When the aqueous oxidation of the Zn-Te bond of Zn(OH)(H2O)2-TeH (a cluster model of ZnTe) by H2O2 (3 further explicit waters, etchant at 1 mol/L, multistep oxidation) is calculated with ωB97M-V/SMD//B3LYP-D4 (remark: this method missed its lab check; the change with temperature is unreliable; probably too high, as this functional overestimates saddles with a long O-O bond; the metal has fewer neighbors than in many solids, so may react far more easily than its film; the metal may hold too few waters; ωB97M-V's barriers on metals are below measured ones), the Gibbs energy barrier at 80 °C (largest rise from the reactants or any minimum reached first) is 107.3 kJ/mol and the log10 of the Eyring rate per bond in s⁻¹ (80 °C, 1 mol/L of etchant) is -3.0.
When Si-Ge bond oxidation by H2O2 + HCl in water (SiGe, cluster model SiH3-GeH3) (1 mol dm⁻³ preassociated etchant, 3 further water molecules treated explicitly, oxidation in one elementary step) is calculated with ωB97M-V/SMD//B3LYP-D4 (remark: this method missed its lab check; the change with temperature is unreliable; ωB97M-V's barriers for Ge and SiGe are far above those from measured etch rates), the Gibbs energy barrier at 80 °C (largest rise from the reactants or any minimum reached first) is 140.5 kJ/mol and the log10 of the Eyring rate per bond in s⁻¹ (80 °C, 1 mol/L of preassociated etchant) is -7.9.
When the scission by aqueous OH⁻ of the Nb–N bond in a NbO(OH)2-NHNbO(OH)2 cluster modeling the oxidized surface of niobium nitride (1 M etchant, +3 explicit H2O, hydrolytic cleavage) is calculated with ωB97M-V/SMD//B3LYP-D4 (remark: this method missed its lab check; the change with temperature is unreliable; the metal has fewer neighbors than in many solids, so may react far more easily than its film; the metal may hold too few waters; ωB97M-V's barriers on metals are below measured ones; forms with a further bridge, which can be much lower, were left out), the Gibbs energy barrier at 80 °C (largest rise from the reactants or any minimum reached first) is 25.0 kJ/mol and the log10 of the Eyring rate per bond in s⁻¹ (80 °C, 1 mol/L of etchant) is 9.2.
When the Si–C cleavage reaction Si(OSiH3)2(OH)–CH3 + H2O in aqueous solution (ethylenediamine-assisted, cluster model of low-k OSG) (extra explicit waters: 3, etchant: 1 M, mechanism: associative) is calculated with ωB97M-V/SMD//B3LYP-D4 (remark: this method missed its lab check; the change with temperature is unreliable), the Gibbs energy barrier at 80 °C (largest rise from the reactants or any minimum reached first) is 164.4 kJ/mol and the log10 of the Eyring rate per bond in s⁻¹ (80 °C, 1 mol/L of etchant) is -11.4.
We ran ωB97M-V/SMD//B3LYP-D4 on the H3PO4-promoted aqueous-phase hydrolysis of the Si-N linkage in the Si(OH)3-N(CH3)SiH3 cluster representing SiCN (extra explicit waters: 3, etchant: 1 M, mechanism: associative) (remark: this method missed its lab check; the change with temperature is unreliable; another of the molecules may react from a side branch more easily; ωB97M-V's Si-N barriers are far below those from measured etch rates) and found that its Gibbs energy barrier at 80 °C (largest rise from the reactants or any minimum reached first) is 43.4 kJ/mol, its log10 of the Eyring rate per bond in s⁻¹ (80 °C, 1 mol/L of etchant) is 6.5, its Gibbs energy barrier at 160 °C (largest rise from the reactants or any minimum reached first) is 60.6 kJ/mol and its log10 of the Eyring rate per bond in s⁻¹ (160 °C, 1 mol/L of etchant) is 5.7.
When the aqueous oxidation of the Si-Si bond of SiF3-SiF3 (a cluster model of silicon) by peracetic acid (reactants plus 3 explicit H2O, etchant conc. 1 M, multistep oxidative route) is calculated with ωB97M-V/SMD//B3LYP-D4 (remark: this method missed its lab check; the change with temperature is unreliable), the Gibbs energy barrier at 80 °C (largest rise from the reactants or any minimum reached first, even off the path) is 18.1 kJ/mol and the log10 of the Eyring rate per bond in s⁻¹ (80 °C, 1 mol/L of etchant) is 10.2.
When the wet-etch step in which the Ge-O bond of the SiGe oxide model Ge(OH)3-OSiH3 is acid-hydrolyzed with aqueous H3O⁺ (extra explicit waters: 6, etchant: 1 M, mechanism: associative) is calculated with ωB97M-V/SMD//B3LYP-D4 (remark: this method missed its lab check; the change with temperature is unreliable; probably too high, as the hydronium must stay beside the bond), the Gibbs energy barrier at 80 °C (largest rise from the reactants or any minimum reached first) is 59.3 kJ/mol, the log10 of the Eyring rate per bond in s⁻¹ (80 °C, 1 mol/L of etchant) is 4.1, the Gibbs energy barrier at 160 °C (largest rise from the reactants or any minimum reached first) is 76.7 kJ/mol and the log10 of the Eyring rate per bond in s⁻¹ (160 °C, 1 mol/L of etchant) is 3.7.
When the oxidation of the Ge–Si bond in GeH(SiH3)(OH)-SiH3 (a cluster model of SiGe) by aqueous H2O2 in the presence of F⁻ (3 extra explicit H2O, preassociated etchant at 1 mol/L, multistep oxidation) is calculated with ωB97M-V/SMD//B3LYP-D4 (remark: this method missed its lab check; the change with temperature is unreliable; ωB97M-V's barriers for Ge and SiGe are far above those from measured etch rates), the Gibbs energy barrier at 80 °C (largest rise from the reactants or any minimum reached first) is 99.7 kJ/mol and the log10 of the Eyring rate per bond in s⁻¹ (80 °C, 1 mol/L of preassociated etchant) is -1.9.
When the aqueous cleavage of the Si-Si bond of SiH(OSiH3)2-SiH3 (a cluster model of silicon's native oxide) by OH⁻ (3 further explicit waters, etchant at 1 mol/L, associative path) is calculated with ωB97M-V/SMD//B3LYP-D4 (remark: this method missed its lab check; the change with temperature is unreliable), the Gibbs energy barrier at 80 °C (largest rise from the reactants or any minimum reached first) is 46.7 kJ/mol and the log10 of the Eyring rate per bond in s⁻¹ (80 °C, 1 mol/L of etchant) is 6.0.
We ran ωB97M-V/SMD//B3LYP-D4 on the reaction in which H2SO5 oxidizes the Si-Si bond of the silicon model cluster Si(SiH3)2F-SiH3 in water (3 extra explicit H2O, preassociated etchant at 1 mol/L, multistep oxidation) (remark: this method missed its lab check; the change with temperature is unreliable) and found that its Gibbs energy barrier at 80 °C (largest rise from the reactants or any minimum reached first) is 113.8 kJ/mol, its log10 of the Eyring rate per bond in s⁻¹ (80 °C, 1 mol/L of preassociated etchant) is -4.0, its Gibbs energy barrier at 130 °C (largest rise from the reactants or any minimum reached first) is 123.5 kJ/mol and its log10 of the Eyring rate per bond in s⁻¹ (130 °C, 1 mol/L of preassociated etchant) is -3.1.
When NH4⁺-assisted cleavage by F⁻ of the Ge–Si bond in a Ge(OH)3-SiH3 cluster representing SiGe in water (associative reaction path, 1 M etchant as a preformed complex, 3 added explicit waters) is calculated with ωB97M-V/SMD//B3LYP-D4 (remark: this method missed its lab check; the change with temperature is unreliable; ωB97M-V's barriers for Ge and SiGe are far above those from measured etch rates), the Gibbs energy barrier at 80 °C (largest rise from the reactants or any minimum reached first) is 158.5 kJ/mol and the log10 of the Eyring rate per bond in s⁻¹ (80 °C, 1 mol/L of preassociated etchant) is -10.6.
When the aqueous cleavage of the Si-N bond of SiF3-N(CH3)2 (a cluster model of SiCN) by water (3 further explicit waters, in pure water, associative path) is calculated with ωB97M-V/SMD//B3LYP-D4 (remark: this method missed its lab check; the change with temperature is unreliable; ωB97M-V's Si-N barriers are far below those from measured etch rates), the Gibbs energy barrier at 80 °C (largest rise from the reactants or any minimum reached first) is 46.9 kJ/mol, the log10 of the Eyring rate per bond in s⁻¹ (80 °C, in pure water) is 5.9, the Gibbs energy barrier at 160 °C (largest rise from the reactants or any minimum reached first) is 58.8 kJ/mol and the log10 of the Eyring rate per bond in s⁻¹ (160 °C, in pure water) is 5.9.